Formula & Space group & Case & Functional & Remark & Diffusion barrier at +2% equibiaxial strain in the (001) plane [eV] \\
\hline
α-titanium & P6_3/mmc & titanium-vacancy-assisted migration of titanium-site manganese, path: the lowest for long-range travel within one plane & DFT (PBEsol) & a rival form or path lies close; it may have changed its form; this method missed its lab check & 0.512 \\